DFT results

crystal & space group & system & functional & remark & result & measured \\
\hline
Mo$_3$PtB$_4$ & Pmmm, orthorhombic & +1.5% uniaxial strain along [100] & GGA-PBEsol & - & R at 589 nm 58.57 %; refractive index n (λ = 589 nm) 3.123; refractive index n (λ = 193 nm) 1.966 & - \\
CuGeIn$_2$O$_5$ & P3m1, trigonal & - & r2SCAN+rVV10 & - & R at 589 nm 17.25 %; refractive index n (λ = 589 nm) 2.183; extinction coefficient k at 589 nm 0.649; refractive index n (λ = 193 nm) 2.045; extinction coefficient k at 193 nm 1.086 & - \\
A7 P & R-3m & -3% biaxial strain in the (0001) plane & PBEsol+D3(BJ) & doubtful: it relaxed to a cell whose proportions differ from the given one's by over 8% & R at 589 nm 87.80 %; refractive index n (λ = 589 nm) 0.863; extinction coefficient k at 589 nm 4.981; refractive index n (λ = 193 nm) 1.381; extinction coefficient k at 193 nm 3.288 & unstrained P (white, I-43m): refractive index = 2.144 (at 589 nm, 298 K) \\
rhombohedral AgBiSe2 & R-3m & - & GGA-PBEsol & - & R at 589 nm 68.96 %; refractive index n (λ = 589 nm) 5.922; extinction coefficient k at 589 nm 5.330; refractive index n (λ = 193 nm) 1.127; extinction coefficient k at 193 nm 1.426; lowest photon energy hν with α ≥ 10 μm⁻¹ 1.247 eV & - \\
Pt$_5$Cu & Amm2, orthorhombic & - & r²SCAN & - & R at 589 nm 70.05 %; refractive index n (λ = 589 nm) 2.188; extinction coefficient k at 589 nm 4.366; refractive index n (λ = 193 nm) 1.448; extinction coefficient k at 193 nm 1.413 & - \\
HNiSe$_2$ & Pmn2$_1$, orthorhombic & on the lattice of HNiS2 & BEEF-vdW & - & R at 589 nm 54.40 %; refractive index n (λ = 589 nm) 2.170; extinction coefficient k at 589 nm 2.998; refractive index n (λ = 193 nm) 1.544; extinction coefficient k at 193 nm 1.073 & - \\
Cr & Im-3m, cubic & -1% biaxial strain in the (001) plane & GGA-PBEsol & - & R at 589 nm 62.34 %; refractive index n (λ = 589 nm) 4.512; refractive index n (λ = 193 nm) 0.703 & unstrained Cr (Im-3m): refractive index = 3.215 (at 564 nm) \\
CuVO3 & Im-3 & +1.6% biaxial strain in the (111) plane, other dimensions held & r²SCAN & - & R at 589 nm 24.41 %; refractive index n (λ = 589 nm) 1.563; extinction coefficient k at 589 nm 1.304; refractive index n (λ = 193 nm) 1.709; extinction coefficient k at 193 nm 1.182 & - \\
MgCd$_2$SnSe$_4$ & Imm2, orthorhombic & - & rev-vdW-DF2 & - & R at 589 nm 38.63 %; refractive index n (λ = 589 nm) 3.662; extinction coefficient k at 589 nm 1.461; refractive index n (λ = 193 nm) 1.198; extinction coefficient k at 193 nm 1.784 & - \\
ordered SnW$_{0.5}$Mo$_{0.5}$Se$_4$ & P3m1, trigonal & on the lattice of Sn2WMoS8 & rev-vdW-DF2 & - & R at 589 nm 52.97 %; refractive index n (λ = 589 nm) 4.211; extinction coefficient k at 589 nm 2.943; refractive index n (λ = 193 nm) 1.460; extinction coefficient k at 193 nm 2.312 & - \\
TiRuNi$_2$Si$_5$ & P3m1, trigonal & - & r²SCAN & - & R at 589 nm 50.46 %; refractive index n (λ = 589 nm) 3.980; extinction coefficient k at 589 nm 2.708; refractive index n (λ = 193 nm) 2.044; extinction coefficient k at 193 nm 2.646 & - \\
Cu$_3$Sn & P6$_3$/mmc, hexagonal & +2.4% biaxial strain in the (11-20) plane, other dimensions held & r²SCAN & - & R at 589 nm 65.79 %; refractive index n (λ = 589 nm) 2.745; extinction coefficient k at 589 nm 4.251; refractive index n (λ = 193 nm) 1.120; extinction coefficient k at 193 nm 2.065 & - \\